Simulation summary

Compound, Symmetry, Functional, Remark, ΔEf [eV atom⁻¹], measured
orthorhombic PbCdSnSe₃, "Imm2, No. 44", r²SCAN, -, -0.6, -
PtNi4In, P-6m2, r²SCAN, doubtful: it includes the strain energy of another functional's geometry, 0.1, -
LiAl2TaO6, R-3, SCAN, doubtful: it includes the strain energy of another functional's geometry, -3.1, -
orthorhombic trimanganese carbide, "Pnma, No. 62", BEEF-vdW, doubtful: it includes the strain energy of another functional's geometry, -0.1, formation enthalpy -3.6 kcal/mol (298 K)